Simulation summary

At the HSE06 hybrid DFT level, Au2LiZn4 in #166 shows a density of states within about 0.2 eV of the Fermi level of 0.261 states/eV per atom. At the PET-OMat-S (machine-learned potential) level, Pt2B in #194 shows a volume of 13.0 Å³/atom. At the r2SCAN meta-GGA level, PdNiGe in #129 (uniaxial [001] strain of +1%) shows a lattice constant a of 3.597 Å, a lattice constant c of 6.276 Å, a density of 9.723 g/cm³, a mean distance to the nearest neighbour of 2.400 Å, a shortest distance from Ni to its first shell of neighbours of 2.363 Å and a longest distance from Ni to its first shell of neighbours of 2.543 Å. In the lab, unstrained PdNiGe (PbFCl type, P4/nmm) shows a = 3.595, c = 6.272 Å (X-ray diffraction) and a density of 9.74 g/cm³ (X-ray density, X-ray diffraction). According to r2SCAN meta-GGA, CrCo2 in #194 (remark: without LO-TO splitting) has a top optical phonon of 340 cm-1. At the HSE06 hybrid DFT level, NiPtSn2 in #164 (using the NiPtBi2 cell parameters) shows a calculated band gap of 0.00 eV. At the TASK level, Na3MnH6 in #148 shows a net moment of 0.40 μB/atom. According to rev-vdW-DF2, Cd2Zn3S4Se in Imm2 has a calculated smallest direct gap of 1.036 eV. At the AM05 level, MgScInSi in #47 shows an energy of formation of -0.34 eV/atom.